As measured, YNbO4 (M fergusonite (monoclinic), C2/c) has a highest zone-centre phonon of 815 cm⁻¹ (powder, Raman-active modes only, Raman spectroscopy). We ran DFT (r2SCAN) on scheelite YNbO4 and found that its highest Γ-point phonon frequency without LO–TO splitting is 801 cm-1, its position of the strongest Raman peak between 120 and 400 cm⁻¹ is 316 cm-1, its dS/dΩ of the strongest Raman line within 120–400 cm⁻¹ is 235.1 10⁻⁹ per cm and steradian, its total Raman dS/dΩ (non-LO modes, 120–400 cm⁻¹) is 592.0 10⁻⁹ per cm and steradian and its area of the most intense Raman band in the 120–400 cm⁻¹ range as a percentage of the full-spectrum area is 18 %.
When monoclinic actinium gallium oxide (Ac3GaO6) [P21/c] is calculated with DFT (r2SCAN), the DOS effective mass of electrons m_de is 0.33 m0, the electron effective mass in the lightest direction is 0.32 m0, the m*_e along the heaviest axis is 0.36 m0, the energy separation to the next conduction band at the CBM is 0.48 eV, the hole density-of-states effective mass is 11.40 m0 and the hole effective mass in the lightest direction is 2.09 m0.
When ZrGaAlSi [I4/mmm] is calculated with DFT (r2SCAN), the formation energy from the elements is -0.4 eV per atom.
We ran r2SCAN, of the electrons alone, at long wavelengths on monoclinic HfSe2Cl2 [C2/m] and found that its optical birefringence is 0.435 and its optical index n is 2.363.